Computed values

crystal; symmetry; method; highest phonon frequency, without LO-TO splitting [cm-1]; zero-point energy [eV/atom]; vibrational entropy at 298 K per mole of formula units [J/(mol K)]
Hf₃Si₂; #127; rev-vdW-DF2; 406; 0.037; 153.7